At the HSE06 level, Ba₄AsSe₂I (P2/m) (remark: without LO-TO splitting) shows a top optical phonon of 139 cm⁻¹.